crystal & symmetry & functional & result \\
\hline
Pd15Sn4Te & P4/mmm & r²SCAN & imaginary part of the interband dielectric function at 3 eV 11; imaginary part of the interband dielectric function at 5 eV 6.0 \\
CuAgAuZn3 & P21/m & r²SCAN & imaginary part of the interband dielectric function at 0.5 eV 75; imaginary part of the interband dielectric function at 0.75 eV 27; imaginary part of the interband dielectric function at 1 eV 16; imaginary part of the interband dielectric function at 1.25 eV 17; imaginary part of the interband dielectric function at 1.5 eV 19; imaginary part of the interband dielectric function at 2 eV 12 \\
La2Cu7Al12 & P-3 & r²SCAN & imaginary part of the interband dielectric function at 0.5 eV 98; imaginary part of the interband dielectric function at 0.75 eV 55; imaginary part of the interband dielectric function at 1 eV 44; imaginary part of the interband dielectric function at 1.25 eV 42; imaginary part of the interband dielectric function at 1.5 eV 39; imaginary part of the interband dielectric function at 2 eV 30 \\
In3Te & Imma & r²SCAN+rVV10 & imaginary part of the interband dielectric function at 0.5 eV 78; imaginary part of the interband dielectric function at 0.75 eV 43; imaginary part of the interband dielectric function at 1 eV 39; imaginary part of the interband dielectric function at 1.25 eV 29; imaginary part of the interband dielectric function at 1.5 eV 26; imaginary part of the interband dielectric function at 2 eV 31 \\
La2Ni4Sn3Sb & P-4m2 & r²SCAN & imaginary part of the interband dielectric function at 0.5 eV 60; imaginary part of the interband dielectric function at 0.75 eV 29; imaginary part of the interband dielectric function at 1 eV 21; imaginary part of the interband dielectric function at 1.25 eV 19; imaginary part of the interband dielectric function at 1.5 eV 16; imaginary part of the interband dielectric function at 2 eV 14 \\
HfNbN2 & Pbcm & r²SCAN & imaginary part of the interband dielectric function at 3 eV 11; imaginary part of the interband dielectric function at 5 eV 8.5 \\
YScAu & P-62m & r²SCAN & imaginary part of the interband dielectric function at 3 eV 8.9; imaginary part of the interband dielectric function at 5 eV 4.7 \\
Hf2Au6In & C2/m & r²SCAN & imaginary part of the interband dielectric function at 3 eV 16; imaginary part of the interband dielectric function at 5 eV 9.6 \\
Sc2RhGa & P4/mmm & r²SCAN & imaginary part of the interband dielectric function at 3 eV 11; imaginary part of the interband dielectric function at 5 eV 11 \\
CaRuAl4Si2 & P4/mmm & r²SCAN & imaginary part of the interband dielectric function at 0.5 eV 19; imaginary part of the interband dielectric function at 0.75 eV 25; imaginary part of the interband dielectric function at 1 eV 24; imaginary part of the interband dielectric function at 1.25 eV 27; imaginary part of the interband dielectric function at 1.5 eV 27; imaginary part of the interband dielectric function at 2 eV 19 \\
PuZrB4 & P6/mmm & r²SCAN & imaginary part of the interband dielectric function at 3 eV 14; imaginary part of the interband dielectric function at 5 eV 10 \\
AgGa3Al6 & Cmc21 & r²SCAN & imaginary part of the interband dielectric function at 3 eV 9.0; imaginary part of the interband dielectric function at 5 eV 2.1 \\
LaZnSi & Pmmm & r²SCAN & imaginary part of the interband dielectric function at 3 eV 14; imaginary part of the interband dielectric function at 5 eV 8.1 \\
La2Ir2Sn & Immm & r²SCAN & imaginary part of the interband dielectric function at 3 eV 17; imaginary part of the interband dielectric function at 5 eV 9.1 \\
PdPtCu2 & Cmmm & r²SCAN & imaginary part of the interband dielectric function at 0.5 eV 60; imaginary part of the interband dielectric function at 0.75 eV 41; imaginary part of the interband dielectric function at 1 eV 32; imaginary part of the interband dielectric function at 1.25 eV 24; imaginary part of the interband dielectric function at 1.5 eV 21; imaginary part of the interband dielectric function at 2 eV 15 \\
CaPd5In2 & I4/mmm & r²SCAN & imaginary part of the interband dielectric function at 0.5 eV 58; imaginary part of the interband dielectric function at 0.75 eV 40; imaginary part of the interband dielectric function at 1 eV 26; imaginary part of the interband dielectric function at 1.25 eV 21; imaginary part of the interband dielectric function at 1.5 eV 18; imaginary part of the interband dielectric function at 2 eV 14 \\
Sc4RuPt3 & P4/mmm & r²SCAN & imaginary part of the interband dielectric function at 0.5 eV 59; imaginary part of the interband dielectric function at 0.75 eV 30; imaginary part of the interband dielectric function at 1 eV 21; imaginary part of the interband dielectric function at 1.25 eV 22; imaginary part of the interband dielectric function at 1.5 eV 15; imaginary part of the interband dielectric function at 2 eV 8.3 \\
InZr2S4 & P2/m & r²SCAN+rVV10 & imaginary part of the interband dielectric function at 3 eV 7.9; imaginary part of the interband dielectric function at 5 eV 7.8 \\
Ca4Ag2O & I4/mmm & r²SCAN & imaginary part of the interband dielectric function at 0.5 eV 32; imaginary part of the interband dielectric function at 0.75 eV 26; imaginary part of the interband dielectric function at 1 eV 29; imaginary part of the interband dielectric function at 1.25 eV 28; imaginary part of the interband dielectric function at 1.5 eV 14; imaginary part of the interband dielectric function at 2 eV 6.7 \\
CaAuAl & P-62m & r²SCAN & imaginary part of the interband dielectric function at 3 eV 7.3; imaginary part of the interband dielectric function at 5 eV 4.9 \\
BaGe5 & Imma & r²SCAN & imaginary part of the interband dielectric function at 3 eV 22; imaginary part of the interband dielectric function at 5 eV 7.5 \\
MoFeNi6 & P4/mmm & r²SCAN & imaginary part of the interband dielectric function at 3 eV 22; imaginary part of the interband dielectric function at 5 eV 6.7 \\
Cu4Au4Ge & I4/mmm & r²SCAN & imaginary part of the interband dielectric function at 0.5 eV 138; imaginary part of the interband dielectric function at 0.75 eV 71; imaginary part of the interband dielectric function at 1 eV 36; imaginary part of the interband dielectric function at 1.25 eV 21; imaginary part of the interband dielectric function at 1.5 eV 17; imaginary part of the interband dielectric function at 2 eV 10 \\
Sc2Pd2Ga & Immm & r²SCAN & imaginary part of the interband dielectric function at 0.5 eV 38; imaginary part of the interband dielectric function at 0.75 eV 34; imaginary part of the interband dielectric function at 1 eV 26; imaginary part of the interband dielectric function at 1.25 eV 21; imaginary part of the interband dielectric function at 1.5 eV 19; imaginary part of the interband dielectric function at 2 eV 13 \\